Simulation summary

Within HSE06, a (110)-oriented surface of Rb3As2 (space group C2/c) (12.6 Å thick) is found to have an E_vac − EF of 1.86 eV.
Within r2SCAN, a (100)-oriented surface of VMn2Al5 (space group I4/mmm) (9.5 Å thick) (remark: doubtful) is found to have an E_vac − EF of 4.51 eV.
A (110)-oriented surface of ScPtAgIn (space group F-43m) (11.6 Å thick) was studied in LDA, where its E_vac − EF equals 4.42 eV.
A (11-20)-oriented surface of δ-Pd2Al3 (4.2 Å thick) was studied in PBEsol, where its E_vac − EF equals 4.69 eV.
The (110) surface of Ti2NbIn (space group Fm-3m) (9.2 Å film) was studied in r2SCAN, where its E_vac − EF equals 4.33 eV.
Within PBEsol, a (110)-oriented surface of MoMnAs (space group F-43m) (9.9 Å thick) (remark: doubtful) is found to have an E_vac − EF of 4.45 eV.
Within r2SCAN, a slab model of the (100) surface of ZrCo2P2 (~7 Å thick, indexed on the ordered crystal's axes, outermost Co replaced by Cu) is found to have an E_vac − EF of 4.60 eV.
A (10-10)-oriented surface of Sc2RhGa3 (space group P63/mmc) (13.6 Å thick) was studied in optB88-vdW, where its E_vac − EF equals 3.69 eV.
A (100)-oriented surface of Hf2Ti4In3 (space group C2/m) (13.8 Å thick) was studied in r2SCAN, where its E_vac − EF equals 3.88 eV.
Within LDA, a (100)-oriented surface of ScNiCu (space group Cmcm) (3.9 Å thick) is found to have an E_vac − EF of 3.80 eV.
A (110)-oriented surface of Co4PtAl5 (space group P4/mmm) (5.9 Å thick) was studied in HSE06 (remark: doubtful: the run may have ended in a false, metastable or unconverged electronic or spin state), where its E_vac − EF equals 4.64 eV.
The (11-20) surface of V4GeSiN2 (space group P-6m2) (4.4 Å film) was studied in HSE12s, where its E_vac − EF equals 4.09 eV.
Within r2SCAN+SOC, a (001)-oriented surface of Ta2Mo9 (space group P-1) (13.6 Å thick) is found to have an E_vac − EF of 3.76 eV.
The (110) surface of Ti2NbSn (space group Ama2) (6.4 Å film) was studied in HSE06, where its E_vac − EF equals 3.79 eV.
Within PBEsol, a (10-10)-oriented surface of FeCo3Pd2 (space group P-3m1) (6.8 Å thick) is found to have an E_vac − EF of 4.88 eV.
Within vdW-DF-cx, a (101)-oriented surface of Sc2O (space group I41/amd) (11.9 Å thick) is found to have an E_vac − EF of 2.06 eV.
Within r2SCAN, a (100)-oriented surface of Nb7Ru (space group I4/mmm) (9.1 Å thick) is found to have an E_vac − EF of 4.45 eV.
Within r2SCAN, a (110)-oriented surface of Hf2Zr3N5 (space group I4/mmm) (9.1 Å thick) is found to have an E_vac − EF of 1.93 eV.
Within HSE06, a (001)-oriented surface of Co2Pd6Ni (space group Fmmm) (11.4 Å thick) is found to have an E_vac − EF of 4.70 eV.
Within HISS, a (100)-oriented surface of HfZrZn4 (space group Immm) (6.4 Å thick) is found to have an E_vac − EF of 4.51 eV.
Within PBEsol, a (100)-oriented surface of La3Si2C2 (space group I4/mmm) (9.5 Å thick) is found to have an E_vac − EF of 3.24 eV.
Within SOGGA, the (010) surface of Pd2Ni (space group Immm) (9.2 Å film) is found to have an E_vac − EF of 4.98 eV.
Within PBEsol, a (100)-oriented surface of Ni6GeTe2 (space group I4mm) (3.7 Å thick) is found to have an E_vac − EF of 4.63 eV.
A (10-10)-oriented surface of Ni6Zn2Ge (space group P-62m) (11.7 Å thick) was studied in r2SCAN+rVV10, where its E_vac − EF equals 4.92 eV.